Calculated properties

According to DFT (r2SCAN), RhTlO3 (space group Pnma, #62) has an atomic volume of 12 A^3/atom.

According to DFT (r2SCAN), the (100) ordered NaAgGa0.25Al1.75O4 surface (space group P1, #1) has a specific surface energy of 1.3 J m-2.

At the PBE0 level, Na7EuBe8SiO32As7 (space group C2, #5) shows a heat of formation of -2.1 eV per atom.

At the DFT (r2SCAN) level, Sn2HfO4 (space group P42/mbc, #135) shows a theoretical density of 6.62 g cm⁻³, a formation energy ΔE_cp relative to the most competing phases of 79 meV/atom and a cohesive energy of 5.82 eV per atom.

According to DFT (r2SCAN), the (011) AlY2Si2 surface (space group Immm, #71) has an E_vac − E_F of 4.3 eV.

According to DFT (r2SCAN), In2TiNb12O33 (space group Cmmm) has a heat of formation of -2.8 eV per atom.

According to DFT (r2SCAN), CuNiCsP2 (space group I-4m2, #119) has a theoretical density of 4.88 g cm⁻³, a formation energy ΔE_cp relative to the most competing phases of 100 meV/atom, a cohesive energy of 3.58 eV per atom and a Fermi-level density of states of 0.59 per eV per atom.

At the r2SCAN+U level, W8CdCu8Ba15O48 (space group P-4m2, #115) shows a maximum magnetic moment on an individual atom of 0.73 Bohr magnetons, a μ_0M of 0.00 T and a magnetic energy difference ΔE = E_other − E_FM (lowest-energy other order) of -21 meV per magnetic atom.